{"formula": "trigonal AlB7N8", "sg": "P3m1", "case": "-0.5% biaxial strain in the (0001) plane", "xc": "HSE06", "theoretical bandgap [eV]": 4.55}
{"formula": "rhombohedral SrMgSe2", "sg": "R-3m", "case": "+1% biaxial strain in the (0001) plane", "xc": "PBEsol", "theoretical bandgap [eV]": 2.12}
{"formula": "orthorhombic Li2SnO3 (lithium stannate)", "sg": "Cmmm", "case": "+2.4% uniaxial strain along [100]", "xc": "DSH", "theoretical bandgap [eV]": 5.76}
{"formula": "In2Al3P5", "sg": "I-4m2", "case": "on the lattice of In2Al3As5", "xc": "HSE06", "theoretical bandgap [eV]": 2.06}
{"formula": "hexagonal ScTiSnN", "sg": "P6_3mc", "xc": "mBEEF", "theoretical bandgap [eV]": 0.00}
{"formula": "CuAu-ordered Ga0.5Al0.5As", "sg": "P-4m2", "case": "at 4 GPa", "xc": "SCAN+rVV10", "theoretical bandgap [eV]": 1.48}
{"formula": "hexagonal Ti6GeSi2", "sg": "P-62m", "xc": "HSE06", "theoretical bandgap [eV]": 0.00}
{"formula": "monoclinic SnPt3S8", "sg": "C2/m", "case": "on the lattice of SnPt3Se8", "xc": "OFR2", "theoretical bandgap [eV]": 0.88}